First-principles data

We ran HSEsol on ordered Sn0.25Ge0.375Si0.375 [#156] and found that its calculated band gap is 0.2 eV.
We ran PBEsol+U on NaY2FeO6 [#148] (ε_[0001] = -1.5%, uniaxial) and found that its hole mass (harmonic mean over directions) is 1.203 m_e and its largest spin moment on one atom is 3.046 μB.